r2SCAN+rVV10 run on α-cristobalite SiO2(101) with 4.9 single silanols per nm², reaction O-SiH2(NEt2)* + H2O → O-SiH(NEt2)(OH)* + H2 (co-reactant's ligand exchange; following O-H* + SiH2(NEt2)2 → O-SiH2(NEt2)* + HNEt2; the grafted Si is bonded to one O of the surface), 1.63 nm² cell finished: lower bound on the transition state's imaginary frequency = 1026 cm-1